Computed values

According to r²SCAN, tetragonal In3Ga2Al2Sb7 (space group I-4m2) has a lowest zone-centre optic mode frequency (negative when imaginary) of 31.90 1/cm.
According to r²SCAN, orthorhombic NbRuRhCu (space group Pmmm) has a crystallographic density D_x of 10.68 g/cm3, a ⟨d_NN⟩ of 2.648 Å, a cell parameter a of 3.545 Å, a unit-cell parameter b of 3.935 Å, a lattice constant c of 4.017 Å and a mean Rh-site bond distance (CN = 12) of 2.713 Å.
At the PBEsol level, tetragonal AlB3N4 (space group P-4m2) shows a ΔH_f of -1.1 eV per atom.
According to HSE06, orthorhombic BaSrZnAs2 (space group Cmc21) (on the lattice of BaSrZnP2) has a calculated min. direct gap of 1.212 eV.
According to r²SCAN, Ag2HgGeSSe3 (space group Cm) (-0.5% biaxial strain in the (001) plane) has a calculated min. direct gap of 0.232 eV.
At the PBEsol level, tetragonal ordered AgBr0.75I0.25 (space group I-42m) (remark: doubtful) shows an orientationally averaged electronic relative permittivity ε_r,∞ of 5.109 and a zero-frequency electronic refractive index (directional average) of 2.260.
At the rMS-RPBEl level, Cs2SeF2BrCl3 (space group Fmm2) (remark: doubtful: the cell and its end members may not have kept one structure) shows a formation energy referenced to the I4/mmm phases of Cs2SeF2Cl4 and Cs2SeF2Br4 of 1.740 meV per atom.
According to HSE06, rhombohedral Ta2PtCu3 (space group R-3m) has an average volume per atom of 14 Å³ per atom.
According to PBEsol, K2CaSn2S4 (space group C2/m) (remark: doubtful) has an orientationally averaged electronic relative permittivity ε_r,∞ of 5.806 and a zero-frequency electronic refractive index (directional average) of 2.410.
At the GFN1-xTB (tight binding) level, trigonal In2Al4P3As3 (space group P3m1) (remark: without LO-TO splitting) shows a highest-frequency Γ mode without LO–TO splitting of 431 1/cm.
According to PET-OMat-S (machine-learned potential), orthorhombic ordered In0.4Ga0.4Al0.2P (space group Imm2) has a bulk modulus of 70 GPa.
At the MACE-MPA-0 (machine-learned potential) level, tetragonal HfTaCd (space group P4/nmm) (remark: doubtful: it relaxed to a cell whose proportions differ from the given one's by over 8%) shows an elastic stiffness c44 of 52.43 GPa, a Poisson's ratio (Voigt–Reuss–Hill average) of 0.338, a longitudinal wave speed c_L in a polycrystal of 3.204 km/s, a polycrystalline shear wave velocity of 1.586 km/s and a Θ_D (elastic) of 192.8 K.
At the r2SCAN-L level, trigonal ReMoSSe3 (space group P3m1) shows a density of states within about 0.2 eV of the Fermi energy of 0.624 states/eV per atom.
At the r²SCAN level, monoclinic Ca2LaNbO6 (space group C2/m) shows an average volume per atom of 14 Å³ per atom.
According to PBEsol, InGa3AlN5 (space group R3m) (-1.6% biaxial strain in the (0001) plane) has a lowest zone-centre optic mode frequency (negative when imaginary) of 65.33 1/cm.
According to PBEsol, In2Al3GaP6 (space group P1) has a low-frequency dielectric constant of 12.
According to HSE12s, monoclinic VZr2Se5S (space group Cm) (remark: doubtful: it includes the strain energy of another functional's geometry) has a formation energy referenced to the P-31m phases of VZr2S6 and VZr2Se6 of -0.183 meV per atom.
According to PBEsol, tetragonal SrBe2P2 (space group I4/mmm) has a lowest zone-centre optic mode frequency (negative when imaginary) of 112.2 1/cm.
According to r²SCAN, monoclinic InGaTlSb3 (space group Cc) has a crystallographic density D_x of 6.199 g/cm3, a ⟨d_NN⟩ of 2.729 Å, a cell parameter a of 7.920 Å, a unit-cell parameter b of 13.69 Å, a lattice constant c of 7.921 Å and an interaxial angle β in the conventional cell of 109.8 degrees.
According to DD-r2SCANH, RbAcS2 (space group P63/mmc) has a calculated min. direct gap of 4.859 eV.
According to PBEsol, Si2GeSn (space group Cm) (-1.5% uniaxial strain along [010], other dimensions held) has an elastic strain energy of 2.165 meV per atom and a σ (uniaxial, tension positive) of -1.885 GPa.
According to LDA, tetragonal CaPd2Ge2 (space group I4/mmm) has a density of states within about 0.2 eV of the Fermi energy of 0.516 states/eV per atom.
At the r²SCAN level, tetragonal YTiNbIr2 (space group I-4m2) shows a cell parameter a of 4.349 Å, a lattice constant c of 10.48 Å, a crystallographic density D_x of 10.28 g/cm3 and a ⟨d_NN⟩ of 2.710 Å.
At the PBEsol level, HfNbV2C4 (space group P2/m) shows a bulk modulus of 298 GPa.